According to r2SCAN+rVV10, RbKZn2BiAs (No. 156) has a mean Bader atomic volume of rubidium of 29.8 Å3, a mean Bader atomic volume of potassium of 22.4 Å3, a mean Bader atomic volume of zinc of 22.6 Å3, a mean Bader atomic volume of bismuth of 45.5 Å3 and a mean Bader atomic volume of arsenic of 39.5 Å3.